Calculated properties

formula & space group & functional & density [g/cm³] & energy above the convex hull of competing phases [meV/atom] & cohesive energy [eV atom⁻¹] & density of states at the Fermi level [per eV per atom] \\
\hline
Hf$_{2}$Ti$_{2}$Nb$_{2}$Mo$_{3}$ & I4/mmm, #139 & PBE & 9.56 & 40 & 6.30 & 1.19 \\